Simulation summary

Formula  Symmetry  Case  Method  Remark  Typical nearest-neighbor distance d(Al–Al) [angstrom]  Typical shortest Al–Ru distance for each Al atom [angstrom]  Typical nearest-neighbor distance d(Ru–Ru) [angstrom]
RuAl  Pm-3m  randomly placed Al vacancies, 6.1 per 100 lattice sites, or 12% of the Al sites, begun with parallel moments  PBEsol  relaxed without spin  2.87  2.53  2.82